1. reaction TiCpCl3* → TiCl3* + (Cp)* on Al-terminated γ-TiAl(110): harmonic transition-state theory on r2SCAN+rVV10//rev-vdW-DF2 (remark: the same calculation in rev-vdW-DF2 missed its lab check on barriers; the energy of spin polarization is rev-vdW-DF2's; DFT didn't follow the whole path; the saddle is mainly another motion than the bond's breaking; the slab's lower magnetic state isn't used) base-10 logarithm of the forward reaction rate constant in s⁻¹ at 200 °C 1.5, base-10 logarithm of the forward reaction rate constant in s⁻¹ at 300 °C 3.3, base-10 logarithm of the forward reaction rate constant in s⁻¹ at 400 °C 4.6, log10 of the backward rate constant in site⁻¹ s⁻¹ at 300 °C and unit coverages 0.0, log10 of the reactive sticking coefficient at 300 °C -6.0
2. amorphous Si3N4 surface with 4.3 NH2 nm⁻² and 4.3 NH nm⁻², reaction [C8H17O3P]H* + RuO4 → [C8H17O3P]ORuO2(OH)* at a full inhibitor layer of octylphosphonic acid (bound by OctPO3H2 + NH2* → PC8H18O3* + NH3; 4.3 per nm²), in-plane cell area 1.16 nm², pressure of the gas 10 Pa: transition-state theory on rev-vdW-DF2//r2SCAN+rVV10 (remark: not checked against measurements; its edge-sharing tetrahedra may be unusually reactive; one patch of a glass that a learned potential made; the slab has a lower form; with estimated vibrations) Arrhenius activation energy Ea with the adsorbed state as initial state, T = 250 °C 0.84 eV, log10 of the surface reaction rate constant relative to the adsorbed state, k in s⁻¹, T = 250 °C 4.2, lg(k_rev/s⁻¹), T = 250 °C -4.8, log10 γ (γ = reaction probability per collision) at 250 °C -9.5
3. Cu2O(100) with 5.6 bridging OH per nm² (a model of copper's native oxide), aniline adsorbed, 1.43 nm² cell, gas at 10 Pa: transition-state theory on optB88-vdW//r2SCAN+rVV10 (remark: not checked against measurements) log10 of the equilibrium site occupancy (fraction of sites) by the intact molecule at 250 °C, neglecting reactions -5.3
4. Ru(0001)-(2×2) with 0.25 ML of O in hcp sites, intact adsorbed RuO4, θ = 0.99 nm⁻²: r2SCAN on r2SCAN+rVV10 geometries (remark: partly dissociated, with a bond stretched by over 18%; at best metastable, as a reacted form is lower) work function Φ of the adsorbate/substrate system 5.65 eV
5. the reaction SiBr2I* → SiBr2* + I* on Si-terminated Mo3Si(110): harmonic transition-state theory on rev-vdW-DF2 (remark: this method missed its lab check on barriers) base-10 logarithm of the forward reaction rate constant in s⁻¹ at 200 °C 11.3, base-10 logarithm of the forward reaction rate constant in s⁻¹ at 300 °C 11.6, base-10 logarithm of the forward reaction rate constant in s⁻¹ at 400 °C 11.7, log10 of the backward rate constant in site⁻¹ s⁻¹ at 300 °C and unit coverages 11.7
6. initially bare TiN(100), after adsorbing 5.6 O per nm², reaction 1/2 O2(g) → O(surface), 0.71 nm² cell: r2SCAN+rVV10 (remark: not checked against measurements; a rebuilt layer, which a real surface needn't reach) average reaction energy from zero to this coverage -3.48 eV, incremental reaction energy, averaged from 2.8 per nm² up to this coverage -3.83 eV
7. monoclinic HfO2 [P21/c], interstitial Mo, net spin 1 μB at charge +3 and 2 μB at charge +2, in a metastable form at charge +2: DD-r2SCAN (remark: a lower electronic state was found; such values missed their lab check) vertical emission energy for radiative electron capture at charge state +3 1.58 eV, vertical electron photoionization energy of the defect in charge state +2 4.48 eV
8. clean Si(100)-p(2×2) surface with asymmetric dimers, C atom (bonded to H, 2 C and Co; one of 4 alike) of intact adsorbed CoCp(CO)2, θ = 0.85 nm⁻²: r2SCAN+rVV10 (remark: partly dissociated, with a bond stretched by over 18%) interatomic distance between bonded C and H atoms 1.08 Å, d_min(C–C) 1.43 Å, longest C–C bond 1.53 Å, interatomic distance between bonded C and Co atoms 2.08 Å, Δz above the uppermost heavy atom of the adsorbate-free surface 2.2 Å
9. gas-phase dissociative electron attachment e⁻ + InCl2(OtBu) → InCl2 + OtBu⁻: ωB97M-V//ωB97X-D3(BJ) (remark: not checked against measurements) thermodynamic threshold energy at 0 K 1.27 eV
10. initially bare Al(110), after adsorbing 4.4 O per nm², 0.90 nm² cell: r2SCAN+rVV10 (remark: a rebuilt layer, which a real surface needn't reach) number of broken back bonds per cell 13
11. non-crystalline InGaZnO4 formed by cooling at 3 kelvin per picosecond, O atom (neighbours Ga at 1.87 Å (which has 4 O), Zn at 1.89 Å (4 O), Zn at 1.94 Å (4 O); 2.39 Å from the defect) at interstitial H (charge 0; as H on metal; nearest metals Zn at 1.8 Å, Ga at 2.2 Å, Zn at 2.4 Å, Zn at 2.6 Å and Ga at 2.7 Å): HSE06 on r2SCAN geometries (remark: a learned potential made the glass; this form is never the stable one in HSE06) ¹⁷O isotropic hyperfine coupling constant -22.4 MHz, principal ¹⁷O HFCC (smallest in magnitude) 1.6 MHz, principal ¹⁷O HFCC (middle in magnitude) 2.1 MHz, ¹⁷O hyperfine principal value (largest in magnitude) -70.8 MHz
12. chlorine-covered silicon (001) 2×1 surface, reaction P(SiH3)3(g) + Cl* → P(SiH3)2* + SiH3Cl(g) (exchange with a surface group; the two bonds swap partners) at a surface Ge atom next to Ge, 2.36 nm² simulation cell: r2SCAN+rVV10 (remark: not checked against measurements) activation barrier relative to the adsorbed state 0.97 eV, ΔE‡ measured from the infinitely separated reactants 0.66 eV, ΔE‡_rev (adsorbed products) 0.63 eV
13. beta-Ga2O3 [C2/m], technetium atom occupying a gallium lattice site, 6-fold O-coordinated Ga site, mean distance 2.00 Å, total magnetic moment 2 μB for q = +2 and 3 μB for q = +1: DD-r2SCAN (remark: such values missed their lab check) vertical emission energy for radiative electron capture at charge state +2 3.24 eV, vertical electron photoionization energy of the defect in charge state +1 5.29 eV
14. orthorhombic Ta3N5, Co_i center: r2SCAN with HSE06 band edges (remark: a lower state may be missing; less sure for a partly filled d or f shell; a charge may not be stable) (4+/3+) thermodynamic transition level above the valence band edge 0.18 eV, (4+/3+) thermodynamic transition level below the conduction band edge 2.09 eV, (3+/2+) thermodynamic transition level above the valence band edge 0.42 eV, (3+/2+) thermodynamic transition level below the conduction band edge 1.85 eV
15. isolated system of one neutral helium atom and one neutral rhodium atom, lowest state found, E(AB) − E(A) − E(B): scalar-relativistic r2SCAN (remark: not checked against measurements) interaction energy ΔE_int at 0.3 Å 799.7 eV, interaction energy ΔE_int at 0.35 Å 557.7 eV, interaction energy ΔE_int at 0.4 Å 393.9 eV, interaction energy ΔE_int at 0.45 Å 282.0 eV, interaction energy ΔE_int at 0.5 Å 205.0 eV, interaction energy ΔE_int at 0.6 Å 113.3 eV
16. Fe (single atom) / free-standing pristine 1L InSe: rev-vdW-DF2 on r2SCAN+rVV10 geometries (remark: not checked against measurements; may not be converged; assumes that the spin changes freely) trans-sheet penetration energy barrier measured from the deepest adsorption or binding site 1.11 eV